Computed values

1. Sm3Tl5 (space group Cmcm): r2SCAN elastic constant C$_{44}$ 19.9 GPa, elastic constant C$_{55}$ 25.1 GPa, elastic constant C$_{66}$ 30.5 GPa
2. Ca$_3$SrBa$_2$Te$_6$ (space group C2/m, monoclinic): r2SCAN+rVV10 elastic constant C$_{11}$ 83.2 GPa, elastic constant C$_{12}$ 13.7 GPa, elastic constant C$_{13}$ 15.5 GPa, elastic constant C$_{22}$ 64.8 GPa, elastic constant C$_{23}$ 32.7 GPa, elastic constant C$_{33}$ 64.2 GPa
3. cesium fluoborate (space group Pnma, orthorhombic): r2SCAN elastic constant C$_{11}$ 28.7 GPa, elastic constant C$_{12}$ 15.5 GPa, elastic constant C$_{13}$ 11.2 GPa, elastic constant C$_{22}$ 22.0 GPa, elastic constant C$_{23}$ 8.5 GPa, elastic constant C$_{33}$ 28.8 GPa
4. Nb3CuAl3Si2 (space group P-62m): r2SCAN elastic constant C$_{11}$ 271 GPa, elastic constant C$_{12}$ 130 GPa, elastic constant C$_{13}$ 124 GPa, elastic constant C$_{33}$ 260 GPa, elastic constant C$_{44}$ 109 GPa
5. Al$_4$Au$_3$AgY$_2$ (space group P$\bar{4}$m2, tetragonal): r2SCAN elastic constant C$_{11}$ 161 GPa, elastic constant C$_{12}$ 67.3 GPa, elastic constant C$_{13}$ 92.5 GPa, elastic constant C$_{33}$ 154 GPa, elastic constant C$_{44}$ 46.2 GPa, elastic constant C$_{66}$ 37.4 GPa
6. OsKOBr$_4$ (space group C2/m, monoclinic): r2SCAN+rVV10 elastic constant C$_{44}$ 19.1 GPa, elastic constant C$_{55}$ 12.1 GPa, elastic constant C$_{66}$ 10.2 GPa, elastic constant C$_{15}$ -2.7 GPa, elastic constant C$_{25}$ -1.3 GPa, elastic constant C$_{35}$ -0.3 GPa
7. C$_{12}$H$_{12}$CdO$_6$ (space group C222$_1$, orthorhombic): r2SCAN+rVV10 elastic constant C$_{11}$ 24.3 GPa, elastic constant C$_{12}$ 16.6 GPa, elastic constant C$_{13}$ 12.5 GPa, elastic constant C$_{22}$ 54.5 GPa, elastic constant C$_{23}$ 13.7 GPa, elastic constant C$_{33}$ 16.1 GPa
8. Au$_6$ZrSc (space group Pmm2, orthorhombic): r2SCAN elastic constant C$_{44}$ 57.2 GPa, elastic constant C$_{55}$ 36.9 GPa, elastic constant C$_{66}$ 35.3 GPa
9. ScVCo2Sb2 (space group Pmn21): r2SCAN elastic constant C$_{11}$ 242 GPa, elastic constant C$_{12}$ 98.9 GPa, elastic constant C$_{13}$ 74.6 GPa, elastic constant C$_{22}$ 234 GPa, elastic constant C$_{23}$ 76.7 GPa, elastic constant C$_{33}$ 264 GPa
10. SrGa2Si2O8 (space group P21/c): r2SCAN elastic constant C$_{46}$ -4.6 GPa
11. Nb$_3$Ta$_3$Sb$_2$ (space group Pmm2, orthorhombic): r2SCAN elastic constant C$_{44}$ 72.9 GPa, elastic constant C$_{55}$ 70.9 GPa, elastic constant C$_{66}$ 71.8 GPa
12. Y$_3$La$_2$N$_4$ (space group C2/m, monoclinic): r2SCAN elastic constant C$_{46}$ -2.5 GPa
13. Pd$_3$BaSi$_2$ (space group C2/m, monoclinic): r2SCAN elastic constant C$_{46}$ -0.1 GPa
14. Sc$_3$LaTe$_6$ (space group P2$_1$/m, monoclinic): r2SCAN+rVV10 elastic constant C$_{44}$ 31.2 GPa, elastic constant C$_{55}$ 26.9 GPa, elastic constant C$_{66}$ 24.1 GPa, elastic constant C$_{15}$ 4.6 GPa, elastic constant C$_{25}$ 2.7 GPa, elastic constant C$_{35}$ -6.1 GPa
15. C9H9BrN2O4 (space group P-1): r2SCAN+rVV10 elastic constant C$_{11}$ 23.3 GPa, elastic constant C$_{12}$ 11.4 GPa, elastic constant C$_{13}$ 13.5 GPa, elastic constant C$_{22}$ 19.5 GPa, elastic constant C$_{23}$ 17.0 GPa, elastic constant C$_{33}$ 28.5 GPa
16. Al$_2$CoFe (space group Pmma, orthorhombic): r2SCAN elastic constant C$_{11}$ 308 GPa, elastic constant C$_{12}$ 90.4 GPa, elastic constant C$_{13}$ 27.7 GPa, elastic constant C$_{22}$ 219 GPa, elastic constant C$_{23}$ 81.8 GPa, elastic constant C$_{33}$ 318 GPa
17. Au$_3$CuBa$_2$ (space group Fmmm, orthorhombic): r2SCAN elastic constant C$_{44}$ 18.3 GPa, elastic constant C$_{55}$ 22.6 GPa, elastic constant C$_{66}$ 23.1 GPa
18. As$_4$Se$_2$S$_3$ (space group C2/c, monoclinic): r2SCAN+rVV10 (remark: elastically unstable) elastic constant C$_{46}$ -0.1 GPa
19. Rh$_3$ScSi$_2$ (space group Imma, orthorhombic): r2SCAN elastic constant C$_{11}$ 404 GPa, elastic constant C$_{12}$ 117 GPa, elastic constant C$_{13}$ 118 GPa, elastic constant C$_{22}$ 322 GPa, elastic constant C$_{23}$ 90.6 GPa, elastic constant C$_{33}$ 264 GPa
20. Zn$_2$Ba$_2$Ge (space group C2/m, monoclinic): r2SCAN elastic constant C$_{46}$ -0.4 GPa
21. gallium orthoniobate (space group I$\bar{4}$, tetragonal): r2SCAN+rVV10 elastic constant C$_{11}$ 27.1 GPa, elastic constant C$_{12}$ -16.9 GPa, elastic constant C$_{13}$ 2.9 GPa, elastic constant C$_{33}$ 32.2 GPa, elastic constant C$_{44}$ 2.7 GPa, elastic constant C$_{66}$ 11.0 GPa
22. Y$_4$AsPTe$_2$ (space group P2/m, monoclinic): r2SCAN+rVV10 elastic constant C$_{11}$ 140 GPa, elastic constant C$_{12}$ 37.3 GPa, elastic constant C$_{13}$ 52.2 GPa, elastic constant C$_{22}$ 141 GPa, elastic constant C$_{23}$ 52.8 GPa, elastic constant C$_{33}$ 124 GPa
23. AuRu$_5$Y$_6$ (space group Immm, orthorhombic): r2SCAN elastic constant C$_{11}$ 175 GPa, elastic constant C$_{12}$ 76.5 GPa, elastic constant C$_{13}$ 91.9 GPa, elastic constant C$_{22}$ 190 GPa, elastic constant C$_{23}$ 78.0 GPa, elastic constant C$_{33}$ 177 GPa
24. Y3WO6(BO3) (space group P63): r2SCAN elastic constant C$_{11}$ 213 GPa, elastic constant C$_{12}$ 77.6 GPa, elastic constant C$_{13}$ 77.9 GPa, elastic constant C$_{33}$ 244 GPa, elastic constant C$_{44}$ 57.8 GPa